Relaxed structures from a DFT study of As on Si's site at the Si core of the basal 90° Shockley partial in SiC (P63mc)

They can include metastable forms and reference structures, such as a clean host or a free molecule. Learned potentials proposed many of the starting structures, and made any amorphous part.

The defect in the dipole's cell (AsC448Si447, net moment 1 μB), relaxed in r2SCAN:
896
Lattice="19.5527 -20.1928 -1.5565 17.7566 20.1928 1.5522 0 0 12.3107" pbc="T T T"
Si 8.975 -2.386 -0.185
C 8.89 -5.503 -0.063
C 17.584 -17.966 -0.006
Si 19.373 -17.342 -0.004
C 19.456 -15.449 -0.007
Si 15.938 -14.796 -0.007
Si 21.244 -14.823 -0.009
C 15.969 -12.906 -0.009
C 21.283 -12.92 -0.012
Si 14.205 -12.275 -0.01
Si 19.512 -12.288 -0.01
Si 24.853 -12.309 -0.019
C 14.204 -10.402 -0.012
C 19.521 -10.396 -0.011
C 24.866 -10.397 -0.015
Si 12.429 -9.79 -0.014
Si 17.742 -9.766 -0.011
Si 23.084 -9.754 -0.012
Si 28.433 -9.76 -0.016
C 12.412 -7.916 -0.019
C 17.721 -7.873 -0.011
C 23.078 -7.843 -0.011
C 28.444 -7.83 -0.01
Si 8.883 -7.352 -0.036
Si 14.171 -7.283 -0.013
Si 19.49 -7.241 -0.01
Si 24.86 -7.195 -0.01
Si 30.237 -7.207 -0.015
C 14.131 -5.406 -0.01
C 19.437 -5.351 -0.01
C 24.833 -5.281 -0.007
C 30.267 -5.29 -0.017
Si 10.645 -4.887 -0.02
Si 5.41 -4.812 -0.02
Si 15.875 -4.748 -0.008
Si 21.202 -4.705 -0.012
Si 32.093 -4.699 -0.007
Si 26.623 -4.61 0.025
C 10.654 -3.056 -0.01
C 5.493 -2.926 -0.018
C 15.774 -2.857 -0.002
C 21.086 -2.81 -0.016
C 32.187 -2.802 -0.007
Si 13.989 -2.254 0.002
Si 3.793 -2.238 0.013
Si 19.265 -2.198 -0.009
Si 24.643 -2.112 0.005
Si 30.409 -2.124 0.001
C 13.784 -0.366 0.026
C 19.054 -0.312 -0.007
C 30.765 -0.259 0.034
C 36.019 -0.305 0.003
C 26.571 -2.67 0.08
C 4.057 -0.345 0.074
Si 5.934 0.244 0.124
Si 11.991 0.229 0.07
Si 27.188 0.544 0.34
Si 9.406 0.204 1.202
C 8.073 -3.027 1.363
Si 25.088 0.535 1.39
C 8.967 2.096 1.413
C 20.235 -17.98 1.539
C 22.12 -15.465 1.532
C 16.806 -15.433 1.531
Si 23.92 -14.85 1.523
Si 18.584 -14.809 1.53
C 13.325 -12.883 1.529
C 18.623 -12.912 1.528
C 23.954 -12.938 1.522
Si 16.856 -12.282 1.528
Si 22.178 -12.295 1.526
C 11.549 -10.409 1.526
C 16.86 -10.398 1.527
C 22.191 -10.393 1.527
C 27.54 -10.408 1.522
Si 9.773 -9.805 1.522
Si 15.084 -9.777 1.527
Si 20.409 -9.762 1.528
Si 25.761 -9.753 1.524
C 9.765 -7.941 1.51
C 15.063 -7.894 1.525
C 20.392 -7.861 1.528
C 25.763 -7.83 1.528
Si 11.53 -7.324 1.525
Si 16.824 -7.257 1.528
Si 22.168 -7.225 1.528
Si 27.55 -7.186 1.532
C 6.258 -5.455 1.516
C 11.51 -5.463 1.528
C 16.773 -5.371 1.53
C 22.12 -5.33 1.528
C 27.559 -5.265 1.543
Si 8.03 -4.876 1.457
Si 13.242 -4.787 1.528
Si 18.527 -4.726 1.529
Si 23.894 -4.674 1.529
Si 29.389 -4.658 1.537
C 2.893 -2.871 1.544
C 13.168 -2.896 1.54
C 18.412 -2.833 1.531
C 23.777 -2.78 1.528
C 29.462 -2.764 1.544
Si 6.374 -2.358 1.527
Si 11.397 -2.311 1.525
Si 16.61 -2.217 1.539
Si 21.939 -2.174 1.527
Si 33.132 -2.177 1.538
C 21.691 -0.292 1.523
C 33.397 -0.285 1.531
Si 19.892 0.329 1.535
Si 35.182 0.334 1.542
C 14.381 2.178 1.548
C 19.722 2.221 1.538
C 24.908 2.386 1.544
Si 5.183 2.797 1.546
Si 10.752 2.757 1.515
Si 16.152 2.821 1.543
Si 21.465 2.866 1.535
Si 31.859 2.892 1.549
C 5.249 4.698 1.537
C 10.687 4.66 1.53
C 16.066 4.712 1.54
C 21.393 4.751 1.541
C 31.92 4.778 1.547
Si 7.056 5.309 1.509
Si 12.469 5.316 1.538
Si 17.836 5.355 1.54
Si 23.143 5.406 1.547
Si 28.421 5.462 1.55
C 7.077 7.231 1.527
C 12.443 7.226 1.54
C 17.797 7.25 1.541
C 23.116 7.285 1.545
C 28.424 7.325 1.543
Si 10.654 7.854 1.538
Si 16.012 7.869 1.542
Si 21.34 7.888 1.542
Si 26.649 7.919 1.547
C 10.658 9.773 1.542
C 16.007 9.764 1.544
C 21.328 9.766 1.541
C 26.643 9.779 1.537
Si 14.23 10.401 1.544
Si 19.558 10.396 1.543
Si 24.867 10.385 1.539
C 14.253 12.306 1.548
C 19.573 12.287 1.545
C 24.866 12.252 1.535
Si 16.042 12.928 1.548
Si 21.348 12.899 1.542
C 21.391 14.781 1.544
Si 27.669 -2.088 1.599
C 11.156 -0.421 1.592
C 1.349 -0.317 1.557
C 16.391 -0.331 1.556
Si 3.155 0.303 1.571
Si 14.57 0.285 1.581
Si 29.95 0.39 1.556
C 3.355 2.195 1.554
C 30.083 2.286 1.561
Si 26.656 2.995 1.596
C 26.661 4.85 1.57
C 16.1 14.821 1.552
Si 17.895 15.448 1.552
C 18.01 17.345 1.559
Si 16.263 17.992 1.558
C 28.17 -0.235 1.718
C 6.747 -0.522 1.76
C 8.279 -0.526 2.472
Si 8.81 -2.357 2.906
Si 8.883 -7.339 3.045
C 8.879 -5.479 3.02
Si 10.619 -4.831 3.049
Si 24.683 -2.118 3.036
C 24.409 -0.236 2.987
C 30.829 -0.25 3.047
Si 22.552 0.361 3.04
Si 7.942 2.72 2.972
C 7.954 4.643 3.026
C 17.575 -17.965 3.073
Si 19.367 -17.341 3.074
C 19.452 -15.448 3.07
Si 15.948 -14.783 3.07
Si 21.241 -14.822 3.068
C 15.976 -12.898 3.069
C 21.282 -12.92 3.065
Si 14.207 -12.278 3.07
Si 19.51 -12.288 3.068
Si 24.855 -12.311 3.058
C 14.206 -10.405 3.067
C 19.52 -10.396 3.067
C 24.867 -10.398 3.063
Si 12.432 -9.794 3.064
Si 17.741 -9.767 3.067
Si 23.085 -9.756 3.065
Si 28.433 -9.759 3.064
C 12.418 -7.926 3.059
C 17.72 -7.874 3.067
C 23.077 -7.844 3.067
C 28.443 -7.83 3.072
Si 14.174 -7.284 3.063
Si 19.489 -7.242 3.067
Si 24.86 -7.198 3.066
Si 30.237 -7.207 3.077
C 14.134 -5.407 3.063
C 19.435 -5.352 3.068
C 24.833 -5.288 3.066
C 30.266 -5.291 3.088
Si 5.411 -4.817 3.066
Si 15.874 -4.747 3.069
Si 21.2 -4.708 3.067
Si 32.092 -4.699 3.078
Si 26.624 -4.619 3.071
C 5.498 -2.94 3.074
C 10.576 -2.936 3.056
C 15.771 -2.853 3.075
C 21.08 -2.815 3.065
C 32.189 -2.804 3.085
C 26.575 -2.686 3.069
Si 3.788 -2.248 3.083
Si 13.98 -2.248 3.084
Si 19.263 -2.199 3.07
Si 30.419 -2.114 3.081
C 13.699 -0.366 3.138
C 3.975 -0.349 3.114
C 19.044 -0.315 3.068
C 36.016 -0.303 3.091
Si 5.768 0.241 3.148
Si 0.513 0.321 3.103
Si 17.245 0.311 3.083
Si 32.575 0.358 3.068
C 6.069 2.132 3.069
C 11.661 2.12 3.086
C 17.068 2.204 3.079
C 22.351 2.248 3.075
C 32.711 2.254 3.084
C 27.523 2.378 3.14
Si 2.489 2.831 3.096
Si 13.452 2.782 3.088
Si 18.822 2.844 3.075
Si 24.067 2.93 3.093
Si 34.487 2.87 3.083
Si 29.274 2.999 3.095
C 13.376 4.681 3.079
C 18.738 4.731 3.078
C 24.027 4.802 3.095
C 29.298 4.851 3.083
Si 9.758 5.279 3.065
Si 15.156 5.335 3.081
Si 20.498 5.375 3.079
Si 25.779 5.448 3.102
Si 31.068 5.436 3.085
C 9.758 7.209 3.075
C 15.121 7.238 3.081
C 20.461 7.263 3.08
C 25.767 7.314 3.088
Si 7.978 7.864 3.069
Si 13.333 7.86 3.081
Si 18.682 7.878 3.08
Si 23.992 7.906 3.083
Si 29.309 7.92 3.083
C 13.332 9.766 3.083
C 18.672 9.765 3.082
C 23.983 9.772 3.078
Si 11.554 10.418 3.082
Si 16.899 10.398 3.083
Si 22.211 10.391 3.08
C 11.571 12.342 3.086
C 16.92 12.296 3.086
C 22.217 12.271 3.08
Si 13.37 12.947 3.087
Si 18.701 12.917 3.085
Si 23.991 12.869 3.073
C 13.418 14.846 3.091
C 18.756 14.807 3.089
Si 20.541 15.427 3.086
Si 15.228 15.464 3.091
C 15.34 17.361 3.096
Si 18.916 17.979 3.099
Si 11.821 0.22 3.187
Si 27.876 0.566 3.429
Si 8.341 0.214 4.294
C 8.059 -3.006 4.496
Si 29.966 0.541 4.489
C 8.796 2.082 4.503
C 20.23 -17.979 4.612
Si 22.037 -17.359 4.614
C 22.118 -15.464 4.606
C 16.803 -15.436 4.61
Si 18.582 -14.81 4.61
Si 23.919 -14.849 4.598
C 13.321 -12.89 4.608
C 18.622 -12.914 4.607
C 23.953 -12.937 4.598
Si 16.856 -12.282 4.608
Si 22.178 -12.295 4.603
C 11.549 -10.409 4.603
C 16.859 -10.398 4.607
C 22.191 -10.394 4.604
C 27.539 -10.409 4.599
Si 9.773 -9.807 4.597
Si 15.084 -9.775 4.605
Si 20.409 -9.761 4.606
Si 25.761 -9.753 4.602
C 9.766 -7.944 4.583
C 15.062 -7.891 4.604
C 20.393 -7.86 4.606
C 25.761 -7.829 4.606
Si 11.529 -7.322 4.589
Si 16.824 -7.256 4.606
Si 22.17 -7.222 4.605
Si 27.545 -7.179 4.611
C 6.258 -5.462 4.598
C 11.508 -5.458 4.582
C 16.772 -5.371 4.608
C 22.126 -5.325 4.605
C 27.536 -5.245 4.622
Si 8.022 -4.867 4.556
Si 13.249 -4.798 4.603
Si 18.526 -4.726 4.608
Si 23.904 -4.668 4.602
Si 29.341 -4.605 4.611
C 2.895 -2.865 4.624
C 13.183 -2.918 4.612
C 18.411 -2.834 4.609
C 23.809 -2.765 4.591
C 29.339 -2.631 4.611
Si 11.416 -2.364 4.625
Si 6.378 -2.299 4.61
Si 16.611 -2.217 4.614
Si 21.949 -2.172 4.597
Si 33.133 -2.175 4.617
C 1.365 -0.317 4.65
C 16.404 -0.331 4.621
C 21.691 -0.292 4.572
C 33.366 -0.283 4.624
Si 14.595 0.287 4.639
Si 19.89 0.328 4.597
Si 35.164 0.336 4.628
Si 25.112 0.388 4.587
C 3.369 2.189 4.638
C 14.396 2.18 4.622
C 19.716 2.22 4.612
C 24.953 2.287 4.624
C 30.137 2.391 4.625
Si 10.683 2.685 4.599
Si 5.203 2.783 4.63
Si 16.16 2.824 4.619
Si 21.458 2.866 4.611
Si 31.889 2.935 4.624
C 10.654 4.62 4.61
C 5.256 4.688 4.617
C 16.071 4.714 4.618
C 21.39 4.752 4.616
C 26.659 4.837 4.643
C 31.939 4.808 4.622
Si 7.064 5.295 4.588
Si 12.451 5.295 4.615
Si 17.839 5.356 4.617
Si 23.136 5.419 4.622
Si 28.422 5.45 4.631
C 7.08 7.223 4.604
C 12.435 7.215 4.618
C 17.798 7.251 4.619
C 23.112 7.293 4.621
C 28.424 7.318 4.623
Si 10.652 7.855 4.614
Si 16.013 7.87 4.619
Si 21.337 7.891 4.619
Si 26.649 7.918 4.623
C 10.658 9.773 4.619
C 16.007 9.764 4.621
C 21.326 9.768 4.619
C 26.643 9.777 4.614
Si 14.23 10.403 4.622
Si 19.557 10.397 4.621
Si 24.868 10.387 4.616
C 14.253 12.309 4.625
C 19.572 12.286 4.623
C 24.867 12.256 4.612
Si 16.043 12.929 4.626
Si 21.347 12.898 4.621
C 16.1 14.823 4.63
C 21.39 14.779 4.623
Si 17.896 15.45 4.629
C 18.011 17.348 4.637
Si 16.262 17.993 4.637
Si 27.379 -2.064 4.665
C 6.596 -0.402 4.69
Si 3.183 0.298 4.672
Si 26.663 2.976 4.666
C 11.025 -0.534 4.836
C 26.887 -0.232 4.777
C 9.484 -0.554 5.513
Si 8.976 -2.386 5.971
C 17.576 -17.967 6.149
C 19.453 -15.45 6.149
Si 15.936 -14.796 6.148
Si 21.242 -14.824 6.147
C 15.969 -12.906 6.146
C 21.283 -12.921 6.144
Si 14.204 -12.276 6.146
Si 19.511 -12.288 6.145
Si 24.853 -12.309 6.136
C 14.204 -10.403 6.143
C 19.52 -10.396 6.145
C 24.866 -10.397 6.141
Si 12.429 -9.79 6.141
Si 17.742 -9.766 6.145
Si 23.084 -9.755 6.143
Si 28.433 -9.76 6.139
C 12.412 -7.916 6.136
C 17.721 -7.873 6.145
C 23.076 -7.845 6.145
C 28.443 -7.831 6.145
Si 8.883 -7.352 6.12
Si 14.171 -7.283 6.143
Si 19.49 -7.241 6.145
Si 24.858 -7.198 6.145
Si 30.236 -7.206 6.139
C 8.89 -5.503 6.092
C 14.131 -5.406 6.146
C 19.437 -5.351 6.145
C 24.829 -5.287 6.148
C 30.262 -5.289 6.137
Si 10.645 -4.887 6.136
Si 5.41 -4.812 6.135
Si 15.875 -4.748 6.147
Si 21.202 -4.706 6.143
Si 32.083 -4.691 6.147
C 10.654 -3.056 6.146
C 5.493 -2.926 6.138
C 21.086 -2.81 6.139
C 32.164 -2.785 6.145
Si 19.265 -2.197 6.146
Si 30.375 -2.106 6.134
C 19.053 -0.312 6.148
C 24.229 -0.261 6.093
C 30.639 -0.215 6.101
Si 22.485 0.352 6.122
Si 32.493 0.37 6.138
C 11.688 2.121 6.141
C 22.339 2.247 6.145
Si 7.953 2.723 6.091
Si 24.057 2.937 6.144
C 7.958 4.646 6.126
Si 9.759 5.283 6.144
Si 7.978 7.864 6.147
Si 19.369 -17.343 6.152
Si 26.618 -4.621 6.18
C 15.774 -2.857 6.154
C 26.56 -2.689 6.235
Si 13.989 -2.254 6.157
Si 3.793 -2.238 6.169
Si 24.639 -2.115 6.16
C 13.784 -0.366 6.181
C 4.059 -0.345 6.231
C 36.011 -0.304 6.162
Si 11.991 0.229 6.226
Si 0.501 0.322 6.175
Si 17.239 0.311 6.163
C 6.1 2.141 6.186
C 17.066 2.203 6.16
C 32.696 2.255 6.162
C 27.506 2.359 6.22
Si 13.464 2.794 6.152
Si 18.822 2.841 6.155
Si 34.479 2.866 6.164
Si 29.262 2.952 6.174
C 13.381 4.688 6.155
C 18.739 4.729 6.157
C 24.024 4.807 6.152
C 29.289 4.823 6.169
Si 15.159 5.338 6.155
Si 20.498 5.373 6.157
Si 31.061 5.424 6.163
Si 25.777 5.452 6.171
C 9.759 7.211 6.152
C 15.123 7.239 6.157
C 20.462 7.262 6.158
C 25.766 7.317 6.162
Si 13.334 7.859 6.156
Si 18.682 7.878 6.159
Si 23.991 7.907 6.159
Si 29.309 7.921 6.16
C 13.334 9.764 6.159
C 18.672 9.765 6.16
C 23.982 9.773 6.156
Si 11.556 10.414 6.159
Si 16.899 10.398 6.161
Si 22.21 10.392 6.158
C 11.576 12.331 6.164
C 16.92 12.297 6.164
C 22.217 12.271 6.158
Si 13.371 12.947 6.166
Si 18.701 12.918 6.163
Si 23.991 12.866 6.153
C 13.421 14.846 6.171
C 18.756 14.808 6.167
Si 20.542 15.43 6.165
Si 15.228 15.465 6.169
C 15.339 17.363 6.175
Si 18.918 17.98 6.18
Si 5.935 0.244 6.28
Si 27.155 0.54 6.499
Si 9.406 0.204 7.357
C 8.074 -3.027 7.518
Si 25.071 0.539 7.55
Si 8.031 -4.876 7.613
C 8.968 2.096 7.569
C 20.232 -17.981 7.693
C 22.119 -15.466 7.687
C 16.803 -15.435 7.687
Si 23.92 -14.85 7.678
Si 18.582 -14.81 7.686
C 13.324 -12.885 7.685
C 18.622 -12.913 7.684
C 23.953 -12.938 7.677
Si 16.855 -12.283 7.684
Si 22.178 -12.295 7.682
C 11.549 -10.409 7.681
C 16.859 -10.399 7.683
C 22.191 -10.394 7.682
C 27.54 -10.408 7.678
Si 9.772 -9.806 7.678
Si 15.084 -9.777 7.682
Si 20.408 -9.762 7.683
Si 25.76 -9.754 7.68
C 9.765 -7.942 7.666
C 15.063 -7.894 7.681
C 20.392 -7.862 7.684
C 25.763 -7.831 7.683
Si 11.53 -7.325 7.681
Si 16.824 -7.257 7.683
Si 22.168 -7.225 7.683
Si 27.549 -7.187 7.688
C 6.258 -5.455 7.672
C 11.51 -5.464 7.684
C 16.773 -5.371 7.686
C 22.119 -5.33 7.684
C 27.557 -5.267 7.699
Si 13.242 -4.787 7.684
Si 18.527 -4.726 7.685
Si 23.893 -4.675 7.685
Si 29.384 -4.657 7.689
C 2.892 -2.871 7.699
C 13.168 -2.896 7.696
C 18.413 -2.833 7.686
C 23.774 -2.781 7.684
C 29.451 -2.759 7.693
Si 6.375 -2.358 7.683
Si 11.397 -2.311 7.681
Si 16.61 -2.217 7.694
Si 21.937 -2.174 7.683
Si 33.119 -2.177 7.689
Si 27.65 -2.098 7.747
C 11.156 -0.421 7.747
C 1.348 -0.317 7.712
C 16.391 -0.331 7.711
C 21.687 -0.292 7.678
C 33.348 -0.284 7.675
Si 3.155 0.303 7.727
Si 14.57 0.285 7.737
Si 19.89 0.329 7.69
Si 35.158 0.334 7.691
Si 29.906 0.408 7.697
C 3.354 2.194 7.709
C 14.381 2.178 7.704
C 19.721 2.221 7.693
C 30.077 2.293 7.712
C 24.897 2.39 7.695
Si 5.183 2.797 7.701
Si 10.752 2.757 7.67
Si 16.152 2.821 7.699
Si 21.464 2.866 7.69
Si 31.852 2.894 7.702
Si 26.638 3.015 7.737
C 5.249 4.698 7.692
C 10.687 4.66 7.686
C 16.066 4.712 7.696
C 21.393 4.751 7.696
C 31.918 4.779 7.703
C 26.657 4.863 7.716
Si 7.056 5.309 7.664
Si 12.469 5.316 7.694
Si 17.836 5.355 7.695
Si 23.144 5.407 7.701
Si 28.422 5.462 7.702
C 7.077 7.231 7.682
C 12.443 7.226 7.696
C 17.797 7.25 7.697
C 23.117 7.285 7.699
C 28.424 7.325 7.698
Si 10.654 7.854 7.693
Si 16.012 7.869 7.697
Si 21.34 7.888 7.697
Si 26.649 7.918 7.701
C 10.658 9.772 7.697
C 16.007 9.764 7.699
C 21.328 9.766 7.697
C 26.643 9.779 7.692
Si 14.23 10.401 7.699
Si 19.558 10.396 7.698
Si 24.867 10.385 7.694
C 14.253 12.307 7.703
C 19.573 12.287 7.701
C 24.866 12.252 7.69
Si 16.042 12.928 7.703
Si 21.348 12.899 7.698
C 16.099 14.823 7.707
C 21.391 14.781 7.7
Si 17.895 15.449 7.707
C 18.008 17.346 7.715
Si 16.259 17.993 7.713
C 6.747 -0.522 7.915
C 28.141 -0.246 7.855
C 8.279 -0.526 8.628
Si 8.81 -2.357 9.061
C 24.395 -0.236 9.145
Si 7.942 2.72 9.128
C 17.576 -17.966 9.227
Si 19.368 -17.342 9.229
C 19.452 -15.449 9.225
Si 15.945 -14.787 9.227
Si 21.241 -14.822 9.224
C 15.974 -12.901 9.224
C 21.282 -12.92 9.221
Si 14.206 -12.278 9.225
Si 19.51 -12.288 9.223
Si 24.855 -12.311 9.214
C 14.206 -10.405 9.222
C 19.52 -10.396 9.223
C 24.867 -10.398 9.219
Si 12.432 -9.794 9.219
Si 17.741 -9.768 9.222
Si 23.085 -9.755 9.221
Si 28.433 -9.759 9.219
C 12.418 -7.926 9.214
C 17.72 -7.875 9.223
C 23.077 -7.844 9.222
C 28.443 -7.829 9.228
Si 8.883 -7.339 9.2
Si 14.174 -7.284 9.218
Si 19.489 -7.242 9.223
Si 24.86 -7.198 9.222
Si 30.236 -7.206 9.232
C 8.879 -5.479 9.175
C 14.134 -5.407 9.219
C 19.435 -5.352 9.224
C 24.833 -5.287 9.221
C 30.265 -5.288 9.242
Si 5.411 -4.818 9.221
Si 10.619 -4.831 9.204
Si 15.874 -4.746 9.224
Si 21.2 -4.707 9.222
Si 32.092 -4.702 9.232
Si 26.624 -4.618 9.228
C 5.498 -2.94 9.229
C 10.576 -2.937 9.211
C 15.771 -2.853 9.231
C 21.08 -2.815 9.221
C 32.187 -2.807 9.239
C 26.572 -2.684 9.226
Si 3.788 -2.248 9.238
Si 13.98 -2.248 9.239
Si 19.263 -2.199 9.226
Si 24.679 -2.116 9.192
Si 30.414 -2.132 9.234
C 19.044 -0.315 9.224
C 30.804 -0.258 9.19
C 36.005 -0.304 9.237
Si 17.245 0.311 9.238
Si 22.546 0.361 9.196
Si 32.559 0.361 9.231
C 6.069 2.132 9.224
C 11.662 2.12 9.241
C 17.068 2.204 9.235
C 22.348 2.248 9.231
C 32.703 2.251 9.24
Si 13.452 2.782 9.244
Si 18.822 2.844 9.231
Si 24.064 2.934 9.248
Si 34.483 2.868 9.239
Si 29.255 2.989 9.236
C 7.954 4.643 9.182
C 13.376 4.681 9.235
C 18.739 4.731 9.233
C 29.294 4.847 9.239
Si 9.758 5.279 9.22
Si 15.156 5.335 9.236
Si 20.498 5.374 9.234
Si 31.065 5.432 9.24
C 9.758 7.208 9.23
C 15.121 7.238 9.236
C 20.462 7.263 9.236
C 25.767 7.316 9.243
Si 7.978 7.864 9.225
Si 13.333 7.86 9.236
Si 18.682 7.878 9.235
Si 23.992 7.906 9.238
Si 29.309 7.92 9.238
C 13.332 9.766 9.238
C 18.672 9.765 9.237
C 23.982 9.772 9.234
Si 11.553 10.419 9.237
Si 16.899 10.398 9.238
Si 22.21 10.392 9.235
C 11.57 12.343 9.241
C 16.92 12.296 9.241
C 22.217 12.271 9.236
Si 13.368 12.949 9.24
Si 18.701 12.918 9.24
Si 23.991 12.869 9.229
C 13.415 14.849 9.242
C 18.756 14.807 9.244
Si 20.541 15.427 9.241
Si 15.225 15.465 9.245
C 15.331 17.365 9.249
C 13.699 -0.366 9.294
C 3.975 -0.35 9.268
Si 5.768 0.241 9.303
Si 11.821 0.22 9.342
Si 0.507 0.32 9.253
C 27.489 2.419 9.281
Si 2.488 2.831 9.251
C 24.027 4.805 9.251
Si 25.778 5.45 9.256
Si 18.915 17.979 9.254
Si 27.765 0.609 9.478
Si 8.341 0.214 10.449
C 9.766 -7.944 10.739
Si 11.529 -7.322 10.744
C 11.508 -5.458 10.737
Si 8.022 -4.867 10.711
C 8.059 -3.006 10.652
C 23.81 -2.764 10.748
C 21.691 -0.292 10.73
Si 25.107 0.393 10.74
As 29.827 0.489 10.693
C 8.796 2.082 10.659
Si 7.063 5.295 10.744
C 20.233 -17.978 10.767
Si 22.039 -17.359 10.769
C 22.119 -15.464 10.761
C 16.804 -15.436 10.765
Si 18.583 -14.81 10.765
Si 23.919 -14.848 10.753
C 13.321 -12.89 10.764
C 18.622 -12.914 10.763
C 23.953 -12.937 10.753
Si 16.855 -12.283 10.763
Si 22.178 -12.294 10.759
C 11.55 -10.41 10.758
C 16.859 -10.399 10.762
C 22.191 -10.393 10.76
C 27.539 -10.409 10.755
Si 9.773 -9.807 10.753
Si 15.084 -9.775 10.76
Si 20.409 -9.761 10.761
Si 25.761 -9.752 10.758
C 15.062 -7.891 10.759
C 20.394 -7.86 10.761
C 25.763 -7.827 10.761
Si 16.824 -7.256 10.761
Si 22.171 -7.222 10.761
Si 27.546 -7.176 10.767
C 6.258 -5.462 10.753
C 16.772 -5.371 10.763
C 22.127 -5.324 10.761
C 27.539 -5.239 10.778
Si 13.249 -4.798 10.758
Si 18.526 -4.726 10.763
Si 23.904 -4.666 10.758
Si 29.345 -4.603 10.771
C 2.894 -2.865 10.779
C 13.182 -2.918 10.767
C 18.411 -2.834 10.765
C 29.351 -2.623 10.775
Si 11.416 -2.364 10.781
Si 6.378 -2.299 10.765
Si 16.611 -2.217 10.77
Si 21.949 -2.171 10.753
Si 33.136 -2.18 10.772
Si 27.387 -2.048 10.815
C 6.596 -0.402 10.845
C 1.363 -0.318 10.801
C 16.404 -0.331 10.777
C 33.371 -0.286 10.774
Si 3.182 0.298 10.825
Si 14.595 0.287 10.794
Si 19.889 0.328 10.753
Si 35.167 0.335 10.78
C 3.369 2.189 10.793
C 14.396 2.18 10.777
C 19.717 2.221 10.768
C 24.946 2.289 10.781
C 30.12 2.401 10.782
Si 10.683 2.685 10.754
Si 5.203 2.783 10.785
Si 16.16 2.824 10.774
Si 21.458 2.866 10.768
Si 31.891 2.926 10.781
Si 26.649 2.99 10.823
C 10.654 4.62 10.765
C 5.256 4.688 10.772
C 16.071 4.714 10.773
C 21.391 4.752 10.773
C 26.657 4.845 10.801
C 31.932 4.799 10.78
Si 12.451 5.296 10.771
Si 17.839 5.356 10.773
Si 23.138 5.419 10.778
Si 28.422 5.45 10.786
C 7.08 7.223 10.76
C 12.435 7.215 10.773
C 17.799 7.251 10.774
C 23.113 7.293 10.777
C 28.424 7.318 10.778
Si 10.652 7.855 10.77
Si 16.013 7.87 10.774
Si 21.338 7.891 10.775
Si 26.649 7.917 10.78
C 10.658 9.773 10.774
C 16.007 9.764 10.776
C 21.327 9.768 10.774
C 26.643 9.776 10.77
Si 14.23 10.403 10.776
Si 19.557 10.397 10.776
Si 24.868 10.386 10.771
C 14.253 12.309 10.779
C 19.572 12.286 10.778
C 24.867 12.256 10.767
Si 16.042 12.929 10.78
Si 21.347 12.898 10.776
C 16.099 14.823 10.783
C 21.39 14.779 10.778
Si 17.895 15.45 10.784
C 18.008 17.348 10.791
Si 16.258 17.993 10.79
C 26.892 -0.209 10.904
C 11.025 -0.534 10.991
C 9.484 -0.554 11.668
C 24.235 -0.259 12.249
Si 7.953 2.723 12.247
Si 0.505 0.322 12.328
Si 17.24 0.311 12.319
Si 22.489 0.352 12.278
Si 32.544 0.361 12.313
C 6.1 2.141 12.341
C 11.688 2.121 12.297
C 17.066 2.204 12.315
C 22.341 2.247 12.303
C 32.702 2.25 12.319
Si 13.464 2.794 12.307
Si 18.822 2.841 12.311
Si 24.059 2.936 12.305
Si 34.485 2.866 12.32
Si 29.255 2.959 12.348
C 7.958 4.646 12.281
C 13.381 4.688 12.31
C 18.739 4.729 12.312
C 24.024 4.805 12.311
C 29.29 4.825 12.326
Si 9.759 5.283 12.3
Si 15.159 5.338 12.31
Si 20.498 5.373 12.312
Si 25.778 5.449 12.334
Si 31.061 5.424 12.32
C 9.759 7.211 12.307
C 15.123 7.24 12.312
C 20.462 7.262 12.314
C 25.767 7.314 12.321
Si 7.978 7.864 12.302
Si 13.334 7.859 12.311
Si 18.682 7.878 12.314
Si 23.991 7.906 12.316
Si 29.309 7.921 12.315
C 13.334 9.764 12.313
C 18.672 9.765 12.315
C 23.983 9.772 12.311
Si 11.556 10.414 12.314
Si 16.898 10.398 12.316
Si 22.21 10.391 12.313
C 11.576 12.331 12.319
C 16.92 12.297 12.318
C 22.217 12.271 12.313
Si 13.372 12.944 12.32
Si 18.701 12.918 12.318
Si 23.991 12.866 12.308
C 13.423 14.842 12.324
C 18.756 14.808 12.321
Si 20.541 15.43 12.32
Si 15.23 15.463 12.324
C 15.342 17.361 12.329
Si 18.917 17.979 12.333
C 27.507 2.367 12.371
